Calculated properties

[HSE06] 2H-AlN, argon in an interstitial position (Ar(i)): distance from the Ar atom to its nearest neighbour, Al (charge +2) = 2.25 Å, distance from the Ar atom to its nearest neighbour, N (charge +1) = 2.03 Å, distance from the Ar atom to its nearest neighbour, Al (charge 0) = 2.07 Å
[rev-vdW-DF2] CH3N(CH)CH3 on Co(0001) (remark: this method missed its lab check): formation energy (against CH4(g), NH3(g) and H2(g)) = 2.52 eV
[r2SCAN-D4//ωB97X-D3(BJ)] gas-phase ion-pair formation e⁻ + WCpH2 → WH2⁺ (rearranged) + Cp⁻ + e⁻ (remark: not checked against measurements; a ground state's spin is unsure): thermochemical threshold energy at 0 K = 10.76 eV
[HSE06 on r2SCAN geometries] amorphous In-Ga-Zn oxide (In:Ga:Zn = 1:2:1), H atom (neighbours Ga at 1.60 Å (which has 3 O), Ga at 2.20 Å (3 O), In at 2.23 Å (4 O); nearest O at 2.65 and 2.69 Å) at an O vacancy holding one H (charge 0; as H on metal; the missing O was bonded to 1 In, 2 Ga and 1 Zn; nearest metals Ga at 1.7 Å, In at 1.8 Å, Ga at 2.1 Å, Zn at 2.6 Å and Zn at 3.6 Å) (remark: a learned potential made the glass; this form is never the stable one in HSE06): net s spin on the atom (in its PAW sphere) = 0.029 electrons
[r2SCAN + transition-state theory with a kT/h prefactor] As dangling bond (backed by one Al, one Ga and one In) near the interface of Al₂O₃ on As-terminated In₀.₅Ga₀.₅As(001), 1.0 Å into the In0.5Ga0.5As from interface 2, the lower As-terminated (001) face of In0.5Ga0.5As against Al2O3, total charge 0, reaction: As-H → bare As + H in a nearby bond (remark: one path at one site in one model; the bonds that change differ from those named; the products have a lower arrangement; not checked against measurements): log10 of the zero-point-corrected reverse rate per second (at 125 °C) = 5.2, log10 of the zero-point-corrected reverse rate per second (at 400 °C) = 8.6
[rev-vdW-DF2//r2SCAN+rVV10] AlMe2Cl adsorbed on bare monoclinic HfO2(-111), non-dissociative adsorption, θ = 0.76 nm⁻² (remark: not checked against measurements): adsorption energy (against half a free [AlMe2Cl]2 molecule) = -1.87 eV
[r2SCAN+rVV10] a shorted capacitor of wurtzite Al0.67Sc0.33N (0001) between C-ended TaC(111) electrodes, 8 cation planes thick, ordered alloy with zigzag chains of the rarer cation, rock-salt TaC strained to fit the film, abrupt single-domain model (remark: the same calculation in HSE06 missed its lab check): electron barrier (interface that the polarization points away from) = 1.79 eV, electron barrier (interface that the polarization points toward) = 2.21 eV, hole barrier (interface that the polarization points away from) = 1.59 eV, hole barrier (interface that the polarization points toward) = 1.17 eV
[r2SCAN ΔSCF on r2SCAN+rVV10 geometries] CoSi2(111) (bare, Si-Co-Si termination), C atom (in C4H10AlO; bonded to H, O and 2 C) of reacted AlMe2(OiPr) (split into C4H10AlO (on Co and Si) and CH3 (on Si)), surface concentration Γ = 0.91 nm⁻² (remark: its lab check passed, but had no case like this; other products may be lower): core-level C 1s binding energy (from the Fermi level, calibrated to one measured line) = 286.46 eV
[transition-state theory on optB88-vdW//r2SCAN+rVV10] methyl-functionalized amorphous SiO2 (model of SiOCH) with 2.8 Si-CH3/nm² and 1.4 OH/nm², reaction [C4H10O3P]* + Ru(chd)(CO)3 → [C4H10O3P]Ru(chd)(CO)2* + CO (Ru(chd)(CO)3 = tricarbonyl(1,3-cyclohexadiene)ruthenium) at a full inhibitor layer of butylphosphonic acid (bound by BuPO3H2 + OH* → PC4H10O3* + H2O; 0.7 per nm²), surface cell area 1.45 nm², p = 10 Pa (remark: not checked against measurements; an unconfirmed saddle; one patch of a glass that a learned potential made; the slab may have a lower form; with estimated vibrations): log10 of the net rate per site in s⁻¹, ignoring competing reactions (150 °C) = -21.3, log10 of the net rate per site in s⁻¹, ignoring competing reactions (250 °C) = -17.7, log10 of the net rate per site in s⁻¹, ignoring competing reactions (350 °C) = -15.3
[r2SCAN+rVV10] substitutional defect Cu_Sn in an unsupported 1T-SnS2 sheet one monolayer thick (remark: a lower bound, as the guest's own compounds aren't counted; not checked against measurements): formation energy when neutral (Sn-rich, with Cu from fcc Cu) = 2.70 eV, formation energy when neutral (S-rich, with Cu from fcc Cu) = 1.32 eV
[ωB97M-V//ωB97X-D3(BJ)] gaseous Hf(NCO)4, name: tetrakis(isocyanato)hafnium: N 2p share of the orbital emptied by vertical ionization = 63 %, O 2p share of the orbital emptied by vertical ionization = 33 %, root-mean-square radius of the orbital emptied by vertical ionization = 3.0 Å
[PBE0-D3(BJ)//ωB97X-D3(BJ)] the gas-phase dissociation MoF(NH2) → MoF + NH2 (remark: not checked against measurements): bond dissociation energy at 0 K = 3.43 eV
[PBEsol] otherwise H-covered Si(110), band of the Ge-H stretch of GeH bonded to Ge and two Si (one mode per cell) at the reacting site before the step Cl* + H* → HCl(g) (at two bonded surface atoms (Ge-Cl and Ge-H)), 1.3 nm² cell: mean length of the stretching bonds = 1.546 Å
[LDA] polar orthorhombic (Pca21) Hf0.5Zr0.5O2 with Ca on 3.12% of the cation sites and compensating vacancies on 1.56% of the O sites, stress-free, one quasi-random Zr16Hf15CaO63 cell, single domain, axis 1 the long one and 3 along the polarization as counted from fluorite (remark: not checked against measurements): elastic constant C44 = 86 GPa, elastic constant C55 = 88 GPa, elastic constant C66 = 123 GPa
[rev-vdW-DF2] Al(CH3)2 on the Al-terminated CuAl2(001) slab (θ phase, initial Cu adatom density 21.9 per nm²), surface cell area 1.46 nm² (remark: this method missed its lab check on clean surfaces; the surface itself rearranges; the layer rearranges into a lower form than its reference; an adsorbed state may be short-lived; the layer has a lower arrangement that the search missed; the layer is metastable): formation energy (against Al(s), CH4(g) and H2(g)) = -0.07 eV, change in adsorption energy from the clean surface (positive if weaker) = -0.85 eV
[LAK on r2SCAN geometries] crystalline silicon (Fd-3m) with 3.9×10²⁰ cm⁻³ of gallium impurities occupying 0.781% of the lattice sites, periodic neutral impurities, r2SCAN lattice of the undoped host, spin-orbit coupling neglected (remark: the same calculation in HSE06 missed its lab check): optical effective mass (undoped host with as many holes in rigid bands) = 0.360 m_e, unscreened plasma energy (undoped host with as many holes in rigid bands) = 1.22 eV